Computed values

r²SCAN run on La3Mg7Al4 in C2/m finished: real part of the dielectric function at 633 nm = -5.7, Im(ε) at 633 nm = 22
r²SCAN run on monoclinic NaInW₂O₈ in P2/c finished: magnitude of the In quadrupole coupling constant = 103 MHz, highest-frequency In NQR line = 15.8 MHz, EFG Vzz (W) = -15.5 ×10²¹ V/m², quadrupole asymmetry parameter for tungsten = 0.94
r²SCAN run on rhombohedral LaNiCuAl in R3m finished: density of states at the Fermi level = 0.65 per eV per atom
r²SCAN+rVV10 shifted to the HSE06 gap run on NaAgSnCl6 in P-31c finished: direct absorption edge (α = 1 μm⁻¹) = 3.30 eV, calculated energy difference ΔE (absorption onset minus band gap) = 0.45 eV, direct absorption edge (α = 10 μm⁻¹) = 3.48 eV, absorption coefficient at 589 nm from direct transitions = 0.00 per μm, ideal solar conversion efficiency of a 0.5 micron thick PV cell without phonon-assisted absorption = 2.5 %